Calculated properties

Within PET-OMAD-S (machine-learned potential), a NaGaAs(001) slab in C2/m (film thickness 7.1 Å) is found to have an E$_{surf}$ of 0.20 J m-2.
Within DFT-r2SCAN, an ytterbium(II) bromide(110) slab in Pbcn (film thickness 10.1 Å) is found to have an E$_{surf}$ of 0.23 J m-2.
Within MACE-MPA-0 (machine-learned potential), a La$_2$Ni$_2$Au(100) slab in Cmmm (film thickness 7.8 Å) is found to have an E$_{surf}$ of 0.98 J m-2.
Within SevenNet-l3i5 (machine-learned potential), a SnTiO$_3$(010) slab in P2$_1$/m (film thickness 7.5 Å) is found to have an E$_{surf}$ of 0.29 J m-2.
a NbZnGa(001) slab in P4/nmm (film thickness 13.6 Å) was studied in DFT-HSE06 (remark: doubtful: it includes the strain energy of another functional's geometry), where its E$_{surf}$ equals 2.13 J m-2.
Within DFT-HSE06, the (001) surface of Zr6Zn5In in Immm (19.6 Å film) (remark: doubtful: it includes the strain energy of another functional's geometry) is found to have an E$_{surf}$ of 1.80 J m-2.
Within DFT-r2SCAN, the (10-10) surface of Zr2Ni4GaSb in P-3m1 (7.1 Å film) is found to have an E$_{surf}$ of 2.26 J m-2.
an Ag$_2$CdSiSe$_2$Te$_2$(110) slab in Fmm2 (film thickness 9.1 Å) was studied in DFT-r2SCAN, where its E$_{surf}$ equals 0.40 J m-2.
Within r2SCAN+SOC, the (100) surface of Ag8Ge in I4/mmm (4.3 Å film) (remark: doubtful: it includes the strain energy of another functional's geometry) is found to have an E$_{surf}$ of 1.07 J m-2.
a Fe$_2$CoNi(11-20) slab in R3m (film thickness 6.2 Å) was studied in DFT-r2SCAN (remark: doubtful: the cells may differ in a second way, such as a distortion that only some of them made, so their differences needn't come from the stated change), where its E$_{surf}$ equals 2.30 J m-2.
a RaBiO$_2$I(100) slab in Cmcm (film thickness 6.2 Å) was studied in DFT-r2SCAN, where its E$_{surf}$ equals 0.64 J m-2.
Within TM, a titanium orthosilicate(100) slab in P-42$_1$m (film thickness 4.4 Å) (remark: doubtful: it includes the strain energy of another functional's geometry) is found to have an E$_{surf}$ of 1.03 J m-2.
Within DFT (LDA), an Ag$_2$Zn$_2$TeO$_6$(010) slab in C2/m (film thickness 13.8 Å) (remark: doubtful: it includes the strain energy of another functional's geometry) is found to have an E$_{surf}$ of 0.79 J m-2.
Within PET-OMat-S (machine-learned potential), the (010) surface of TaNbGe4 in C2/m (10.1 Å film) is found to have an E$_{surf}$ of 1.71 J m-2.
Within DFT-PBEsol, a NbNiGe(010) slab in Pnma (film thickness 7.5 Å) is found to have an E$_{surf}$ of 2.56 J m-2.
Within rMS-RPBEl, a GeSiC$_2$(100) slab in Ama2 (film thickness 7.9 Å) (remark: doubtful: it includes the strain energy of another functional's geometry) is found to have an E$_{surf}$ of 0.13 J m-2.
Within PET-OMat-S (machine-learned potential), the (001) surface of AgAuTe in C2/m (11.1 Å film) is found to have an E$_{surf}$ of 0.20 J m-2.
Within vdW-DF-C09, an YTi$_2$Co$_3$(110) slab in P4/mmm (film thickness 6.3 Å) (remark: doubtful: it includes the strain energy of another functional's geometry) is found to have an E$_{surf}$ of 2.10 J m-2.
Within DFT-HSE06, the (110) surface of Ti3In in Fm-3m (6.9 Å film) (remark: doubtful: it includes the strain energy of another functional's geometry) is found to have an E$_{surf}$ of 1.69 J m-2.
Within PET-OMat-S (machine-learned potential), the (001) surface of MoRh2 in Pnma (16.4 Å film) is found to have an E$_{surf}$ of 2.70 J m-2.
an Ag$_3$Zn$_2$F$_8$(110) slab in C2/m (film thickness 11.1 Å) was studied in DFT-HSE06 (remark: doubtful: it includes the strain energy of another functional's geometry), where its E$_{surf}$ equals 0.06 J m-2.
Within r2SCAN+D3(BJ)-ATM, a B$_2$NP(100) slab in Pmn2$_1$ (film thickness 7.2 Å) is found to have an E$_{surf}$ of 0.38 J m-2.
Within DFT-PBEsol, an In$_3$AlN$_3$P(010) slab in Cm (film thickness 3.6 Å) is found to have an E$_{surf}$ of 1.29 J m-2.
Within DFT-r2SCAN, a TaPd(110) slab in P4/mmm (film thickness 11.8 Å) is found to have an E$_{surf}$ of 2.50 J m-2.